Simulation summary

* SnZrO3 (space group Amm2), +1% isotropic strain within the (010) plane: GLLB-SC computed direct gap Eg,dir 4.116 eV
* BiTeF (space group P3m1): rev-vdW-DF2 bulk modulus K 34 GPa
* Sc2MnCuSi4 (space group Amm2): DFT (PBEsol) enthalpy of formation -0.59 eV atom⁻¹
* Co7Pt (space group Fm-3m), +2% isotropic strain within the (001) plane: PBEsol+SOC magnetization M 1.48 Bohr magnetons per atom